Simulation summary

- Sn2NbS3Se3 (space group P3m1), under biaxial strain of -1.5% in the (0001) plane: r2SCAN+rVV10 density of states at the Fermi level 0.263 states/eV per atom
- antiperovskite tetracobalt nitride: PBEsol density of states at the Fermi level 1.482 states/eV per atom, degree of spin polarisation around E_F -81.98 %, G_H 113.3 GPa, VRH-averaged elastic modulus E 295.8 GPa, second-order elastic constant C11 462.9 GPa, second-order elastic constant C12 149.0 GPa
- face-centered cubic platinum: PBE+SOC density of states at the Fermi level 1.599 states/eV per atom, mean carrier speed at the Fermi energy 3.926 10⁵ m/s
- ZnNiLa2S6 (space group R-3), under biaxial strain of +2% in the (0001) plane: PBE density of states at the Fermi level 0.489 states/eV per atom, E_strain 5.842 meV per atom, mean in-plane stress (negative in compression) 2.361 GPa
- CeGd3O4 (space group Amm2), pressurized to 5 GPa: PBE density of states at the Fermi level 0.825 states/eV per atom, degree of spin polarisation around E_F -18.70 %, largest atomic spin magnetic moment 6.821 Bohr magnetons
- HfZrN (space group Pmn21): r²SCAN density of states at the Fermi level 0.428 states/eV per atom
- Co3PtGeSi3 (space group Pm), biaxially strained by +2.4% in the (001) plane, cell otherwise fixed: vdW-DF-cx density of states at the Fermi level 0.383 states/eV per atom
- CuSnO2 (space group P4mm): PBE+D3(BJ) (remark: doubtful) density of states at the Fermi level 0.432 states/eV per atom, mean carrier speed at the Fermi energy 3.441 10⁵ m/s
- AgNi (space group P-6m2): r²SCAN density of states at the Fermi level 0.892 states/eV per atom, mean carrier speed at the Fermi energy 3.435 10⁵ m/s
- bcc iron, +2.25% [110] uniaxial strain, lateral dimensions fixed: SCAN density of states at the Fermi level 0.879 states/eV per atom, mean carrier speed at the Fermi energy 4.122 10⁵ m/s, degree of spin polarisation around E_F -63.26 %, largest atomic spin magnetic moment 2.570 Bohr magnetons; vs expt.: unstrained Fe (Im-3m): ordered moment 2.18 μB (for Fe, net of 3d and 4s parts, neutron diffraction)
- Ga3SbN4 (space group P3m1): PBE density of states at the Fermi level 0.381 states/eV per atom
- gallium(III) phosphide, 2D form, keeping the InP lattice: r²SCAN density of states at the Fermi level 0.374 states/eV per atom
- ZrSrSi2 (space group Amm2): r²SCAN density of states at the Fermi level 0.466 states/eV per atom, mean carrier speed at the Fermi energy 4.303 10⁵ m/s
- nickel disilicide (space group Fm-3m): AM05 density of states at the Fermi level 0.294 states/eV per atom, mean carrier speed at the Fermi energy 6.592 10⁵ m/s, G_H 54.34 GPa, VRH-averaged elastic modulus E 146.7 GPa, second-order elastic constant C11 203.6 GPa, second-order elastic constant C12 142.0 GPa
- diantimony tetroxide (space group Fm-3m): LDA density of states at the Fermi level 0.479 states/eV per atom, mean carrier speed at the Fermi energy 3.909 10⁵ m/s
- PbSiGe2 (space group P3m1): TPSS density of states at the Fermi level 0.218 states/eV per atom, mean carrier speed at the Fermi energy 4.305 10⁵ m/s
- WNbS2Se2 (space group P3m1): vdW-DF2 density of states at the Fermi level 0.506 states/eV per atom
- rocksalt cadmium telluride (space group Fm-3m): r²SCAN density of states at the Fermi level 0.420 states/eV per atom, mean carrier speed at the Fermi energy 4.307 10⁵ m/s, G_H 22.26 GPa, VRH-averaged elastic modulus E 58.64 GPa, second-order elastic constant C11 90.06 GPa, second-order elastic constant C12 35.21 GPa; vs expt.: CdTe (F-43m): shear modulus 14.2 GPa, Young's modulus 36.5 GPa (polycrystal, 298 K, hot-pressed Irtran)
- MoP (space group P63/mmc), +3% biaxial strain in the (0001) plane: rev-vdW-DF2 density of states at the Fermi level 0.438 states/eV per atom, mean carrier speed at the Fermi energy 5.684 10⁵ m/s, E_strain 27.07 meV per atom, mean in-plane stress (negative in compression) 9.468 GPa
- TaWGe2Si2 (space group Cm): WC density of states at the Fermi level 0.247 states/eV per atom
- nickel monosilicide (space group Pmmn): PBE density of states at the Fermi level 0.267 states/eV per atom, mean carrier speed at the Fermi energy 5.749 10⁵ m/s
- SnPbAu4P4 (space group Amm2): vdW-DF-cx density of states at the Fermi level 0.345 states/eV per atom
- Hg6PAs3 (space group R-3m): PBEsol density of states at the Fermi level 0.479 states/eV per atom
- Cd4CaSrSb4 (space group P-3m1), biaxially strained by +1% in the (0001) plane, cell otherwise fixed: PBEsol density of states at the Fermi level 0.021 states/eV per atom, E_strain 1.623 meV per atom, mean in-plane stress (negative in compression) 1.064 GPa
- Bi2SbS3 (space group P-3m1), pressurized to 1 GPa: LDA (remark: doubtful) density of states at the Fermi level 0.511 states/eV per atom
- In2Zr4BO (space group P-3m1), keeping the Ti4In2BO lattice: PBEsol density of states at the Fermi level 0.494 states/eV per atom
- NbHfPb2O6 (space group P4/mmm): PBEsol density of states at the Fermi level 0.412 states/eV per atom
- MoVSe3S (space group P3m1): r2SCAN+rVV10 density of states at the Fermi level 0.071 states/eV per atom, degree of spin polarisation around E_F -42.60 %, largest atomic spin magnetic moment 0.972 Bohr magnetons
- Pt3FeB4 (space group Pm): PBE density of states at the Fermi level 0.356 states/eV per atom, degree of spin polarisation around E_F -2.64 %, largest atomic spin magnetic moment 0.876 Bohr magnetons
- CuAl3 (space group I4/mmm): PBE density of states at the Fermi level 0.343 states/eV per atom, mean carrier speed at the Fermi energy 12.76 10⁵ m/s
- rocksalt zirconium monocarbide: optB86b-vdW density of states at the Fermi level 0.152 states/eV per atom, mean carrier speed at the Fermi energy 5.360 10⁵ m/s
- ZnPdPtCo (space group Pmm2), under biaxial strain of -2% in the (100) plane: PBE density of states at the Fermi level 0.905 states/eV per atom, mean carrier speed at the Fermi energy 2.613 10⁵ m/s, degree of spin polarisation around E_F -71.34 %, largest atomic spin magnetic moment 1.957 Bohr magnetons, E_strain 10.69 meV per atom, mean in-plane stress (negative in compression) -6.122 GPa